AlB2-type YSi2 (0001) surface, terminated by 2 Si, with Y beneath and, on the other side, Y-terminated, with 2 Si beneath by r2SCAN meta-GGA → mean specific surface energy 1.37 J/m^2, mean surface stress (fxx + fyy)/2 (tension positive) 1.7 N/m
Ag2GaBSe4 (I-4), (110) surface, ending in Se over AgGa and, on the other side, ending in Se over AgB by r2SCAN meta-GGA → mean specific surface energy 0.29 J/m^2, mean surface stress (fxx + fyy)/2 (tension positive) 0.9 N/m
ZrHf7O16 (001) surface (I-4m2, No. 119), terminated by 4 O, with Hf3Zr beneath and, on the other side, terminated by 4 O, with 4 Hf beneath by r2SCAN meta-GGA → mean specific surface energy 1.45 J/m^2, occupied surface-state level above the bulk VBM 0.74 eV, unoccupied surface-state depth (Ec − Ess) 0.25 eV, mean surface stress (fxx + fyy)/2 (tension positive) 2.6 N/m
AlY4N3 (0001) surface (P6_3/mmc, No. 194), Al-terminated, with Y beneath and, on the other side, Y-terminated, with N beneath by r2SCAN meta-GGA → mean specific surface energy 1.63 J/m^2, mean surface stress (fxx + fyy)/2 (tension positive) 1.8 N/m
In3PtIrTi3 (0001) surface (P-6, No. 174), IrPtIn3-terminated, with 3 Ti beneath and, on the other side, terminated by 3 Ti, with IrPtIn3 beneath by r2SCAN meta-GGA → mean specific surface energy 1.61 J/m^2, mean surface stress (fxx + fyy)/2 (tension positive) 0.5 N/m
VNbAu2S4 (10-11) surface (P-6m2, No. 187), terminated by a half layer of S, with S and V beneath and, on the other side, terminated by a half layer of S, with Au, S and S beneath by r2SCAN meta-GGA → mean specific surface energy 1.04 J/m^2, mean surface stress (fxx + fyy)/2 (tension positive) -0.2 N/m
CoP3 (110) surface (Im-3, No. 204), terminated by a half layer of P, with 2 P beneath by r2SCAN meta-GGA → mean specific surface energy 1.70 J/m^2, mean surface stress (fxx + fyy)/2 (tension positive) 0.1 N/m
AlTi2N (10-11) surface (R-3m, No. 166), Al-terminated, with Ti beneath and, on the other side, Ti-terminated, with N beneath by r2SCAN meta-GGA → mean specific surface energy 2.15 J/m^2, mean surface stress (fxx + fyy)/2 (tension positive) 0.9 N/m
double perovskite OsBa2NaO6 (100) surface, terminated by a half layer of O, with 2 Ba beneath and, on the other side, terminated by a half layer of O, with NaOsO4 beneath by r2SCAN meta-GGA → mean specific surface energy 1.00 J/m^2, mean surface stress (fxx + fyy)/2 (tension positive) 0.6 N/m
anti-Th3P4-type La4Sb3 (110) surface, Sb-terminated, with La beneath and, on the other side, La-terminated, with Sb beneath by r2SCAN+rVV10 → mean specific surface energy 1.07 J/m^2, mean surface stress (fxx + fyy)/2 (tension positive) 0.3 N/m
Al5CuS8 (100) surface (F-43m, No. 216), terminated by a half layer of Cu, with 2 S beneath by r2SCAN meta-GGA → mean specific surface energy 0.44 J/m^2, mean surface stress (fxx + fyy)/2 (tension positive) 1.1 N/m
Zn3Zr3C (100) surface (Fd-3m, No. 227), terminated by 4 Zr, with Zr beneath and, on the other side, Zr-terminated, with 2 Zn beneath by r2SCAN meta-GGA → mean specific surface energy 2.10 J/m^2, mean surface stress (fxx + fyy)/2 (tension positive) 1.2 N/m
Sn2TiCuS5 (001) surface (Cmc2_1, No. 36), S-terminated, with Sn beneath and, on the other side, SnS-terminated, with S beneath by r2SCAN+rVV10 → mean specific surface energy 0.42 J/m^2, mean surface stress (fxx + fyy)/2 (tension positive) 0.4 N/m
AlHfCo2 (111) surface (Fm-3m, No. 225), terminated by a half layer of Co, with Al beneath and, on the other side, terminated by a half layer of Co, with Hf beneath by r2SCAN meta-GGA → mean specific surface energy 2.76 J/m^2, mean surface stress (fxx + fyy)/2 (tension positive) 2.3 N/m
RhBaGe3 (001) surface (I4mm, No. 107), terminated by a half layer of Ba, with Ge beneath and, on the other side, terminated by a half layer of Ba, with Rh beneath by r2SCAN meta-GGA → mean specific surface energy 1.00 J/m^2, mean surface stress (fxx + fyy)/2 (tension positive) 1.0 N/m
GaMo2C MAX phase (10-11) surface (P6_3/mmc, No. 194), Ga-terminated, with Mo and C beneath and, on the other side, Mo-terminated, with C beneath by r2SCAN meta-GGA → mean specific surface energy 1.95 J/m^2, mean surface stress (fxx + fyy)/2 (tension positive) 2.7 N/m